Formula, Space group, Case, Functional, Result
Mo2N, I4_1/amd, migration of the Cd interstitial, r2SCAN meta-GGA, Bader charge of Cd (at the transition state) 0.08 e; magnetic moment of Cd (at the transition state) 0 μB; relaxation volume (at the transition state) 26.4 Å³; shortest Cd-Mo distance (at the transition state) 2.38 Å; shortest Cd-N distance (at the transition state) 2.46 Å
TaN, P-62m, "Cd atom occupying a Ta lattice site, energetically preferred site among the inequivalent ones", r2SCAN meta-GGA, Bader charge of Cd 0.73 e; magnetic moment of Cd 0 μB; relaxation volume 3.0 Å³; shortest Cd-N distance 2.20 Å
ZrSi2, Cmcm, Cd atom occupying a Zr lattice site, r2SCAN meta-GGA, Bader charge of Cd 0.46 e; magnetic moment of Cd 0 μB; relaxation volume 6.6 Å³; shortest Cd-Si distance 2.71 Å
Ag, Fm-3m, Cd_Ag at the (111) CTB, r2SCAN (VASP), Bader charge of Cd (on the site nearest the fault plane) 0.3 e; shortest Cd-Ag distance (on the site nearest the fault plane) 2.919 Å; displacement of Cd off its site (on the site nearest the fault plane) 0.00 Å; Bader charge of Cd (far from the fault) 0.3 e; shortest Cd-Ag distance (far from the fault) 2.918 Å; displacement of Cd off its site (far from the fault) 0.00 Å